DFT results

At the r2SCAN meta-GGA level, AgGa in P-6m2 shows a CIELAB lightness L* of 92, an a* value of 0.00, a b* (CIELAB color) of 3 and a chroma C* of 3.
According to r²SCAN+rVV10, strontium silver selenide (SrAg3Se3) in R-3 has a CIELAB lightness L* of 43, an a* value of -3, a b* (CIELAB color) of -14 and a chroma C* of 14.
According to r²SCAN+rVV10, strontium calcium indium nitride (Sr2CaInN) in P4/mmm has a CIELAB lightness L* of 59, an a* value of 0.00, a b* (CIELAB color) of -2 and a chroma C* of 2.
At the r2SCAN meta-GGA level, strontium nickel platinum germanide (SrNiPtGe2) in I-4m2 shows a CIELAB lightness L* of 69, an a* value of 2, a b* (CIELAB color) of -8 and a chroma C* of 8.
According to r2SCAN meta-GGA, Zr4AuGaC2 in P-6m2 has a CIELAB lightness L* of 71, an a* value of 6, a b* (CIELAB color) of -2 and a chroma C* of 7.
At the r2SCAN meta-GGA level, lanthanum silver silicide (LaAg2Si2) in P4/nmm shows a CIELAB lightness L* of 78, an a* value of -1, a b* (CIELAB color) of 2 and a chroma C* of 2.
According to r2SCAN meta-GGA, barium niobium oxide (Ba4Nb14O23) in Cmmm has a CIELAB lightness L* of 66, an a* value of 0.00, a b* (CIELAB color) of 9 and a chroma C* of 9.
At the r2SCAN meta-GGA level, Nb2PdCu in P4/mmm shows a CIELAB lightness L* of 82, an a* value of 3, a b* (CIELAB color) of 11 and a chroma C* of 12.
According to r2SCAN meta-GGA, Heusler DyCu2In has a CIELAB lightness L* of 76, an a* value of -7, a b* (CIELAB color) of 7 and a chroma C* of 9.
At the r2SCAN meta-GGA level, lanthanum nickel zinc silicide (La3Ni2Zn2Si4) in Immm shows a CIELAB lightness L* of 74, an a* value of -1, a b* (CIELAB color) of 6 and a chroma C* of 6.
At the r2SCAN meta-GGA level, Zr9Mo4Pd intermetallic in P63/mmc shows a CIELAB lightness L* of 82, an a* value of 1, a b* (CIELAB color) of 2 and a chroma C* of 2.
At the r2SCAN meta-GGA level, KPt4Ge4 in I422 shows a CIELAB lightness L* of 77, an a* value of -5, a b* (CIELAB color) of 2 and a chroma C* of 5.
At the r2SCAN meta-GGA level, indium chromium sulfide (InCr4S8) in F-43m shows a CIELAB lightness L* of 61, an a* value of -3, a b* (CIELAB color) of 0.00 and a chroma C* of 3.
At the r2SCAN meta-GGA level, Nb6VRh intermetallic in Pm-3 shows a CIELAB lightness L* of 86, an a* value of -1, a b* (CIELAB color) of 3 and a chroma C* of 3.
At the r2SCAN meta-GGA level, Zr6Pt7Al16 intermetallic in Fm-3m shows a CIELAB lightness L* of 76, an a* value of -5, a b* (CIELAB color) of 0.00 and a chroma C* of 5.
According to r2SCAN meta-GGA, scandium zinc carbide (Sc3ZnC4) in Immm has a CIELAB lightness L* of 70, an a* value of -2, a b* (CIELAB color) of 6 and a chroma C* of 6.
At the r2SCAN meta-GGA level, Sc2PtAl in Pmm2 shows a CIELAB lightness L* of 75, an a* value of -1, a b* (CIELAB color) of 4 and a chroma C* of 4.
At the r2SCAN meta-GGA level, Pt8Zn intermetallic in I4/mmm shows a CIELAB lightness L* of 88, an a* value of 0.00, a b* (CIELAB color) of 5 and a chroma C* of 5.
At the r2SCAN meta-GGA level, lanthanum ruthenium germanide (La5Ru2Ge) in I4/mcm shows a CIELAB lightness L* of 81, an a* value of -2, a b* (CIELAB color) of 2 and a chroma C* of 2.
At the r2SCAN meta-GGA level, RhIn5 in Pmma shows a CIELAB lightness L* of 87, an a* value of 1, a b* (CIELAB color) of 2 and a chroma C* of 2.
According to r2SCAN meta-GGA, Hf2TiNi2 in P4/mbm has a CIELAB lightness L* of 79, an a* value of -1, a b* (CIELAB color) of 8 and a chroma C* of 8.
According to r2SCAN meta-GGA, LuPdGa intermetallic in Pnma has a CIELAB lightness L* of 80, an a* value of 1, a b* (CIELAB color) of 15 and a chroma C* of 15.
According to r2SCAN meta-GGA, calcium nickel germanide (CaNi4Ge6) in I-42m has a CIELAB lightness L* of 79, an a* value of -1, a b* (CIELAB color) of -1 and a chroma C* of 1.
At the r2SCAN meta-GGA level, Mg6Ir5Cu intermetallic in Cmmm shows a CIELAB lightness L* of 83, an a* value of 2, a b* (CIELAB color) of 6 and a chroma C* of 6.
At the r²SCAN+rVV10 level, Y5AlTe4 in I4/m shows a CIELAB lightness L* of 65, an a* value of -2, a b* (CIELAB color) of 6 and a chroma C* of 6.
At the r2SCAN meta-GGA level, Au6InGa in P4/mmm shows a CIELAB lightness L* of 86, an a* value of 1, a b* (CIELAB color) of 15 and a chroma C* of 15.
According to r2SCAN meta-GGA, BaCu5Al2 intermetallic in Immm has a CIELAB lightness L* of 88, an a* value of 2, a b* (CIELAB color) of 14 and a chroma C* of 15.
At the r2SCAN meta-GGA level, perovskite-type TbRh3B shows a CIELAB lightness L* of 79, an a* value of 3, a b* (CIELAB color) of -7 and a chroma C* of 7.
According to r2SCAN meta-GGA, Cu3AsO4 in P-43m has a CIELAB lightness L* of 49, an a* value of -7, a b* (CIELAB color) of 3 and a chroma C* of 8.
According to r2SCAN meta-GGA, lanthanum manganese silicide (LaMn2Si2) in I4/mmm has a CIELAB lightness L* of 76, an a* value of -2, a b* (CIELAB color) of 3 and a chroma C* of 4.
According to r2SCAN meta-GGA, lanthanum cobalt copper germanide (LaCoCuGe2) in I-4m2 has a CIELAB lightness L* of 74, an a* value of 1, a b* (CIELAB color) of 2 and a chroma C* of 2.
According to r2SCAN meta-GGA, CaAsO3 in Cmcm has a CIELAB lightness L* of 68, an a* value of 0.00, a b* (CIELAB color) of 1 and a chroma C* of 1.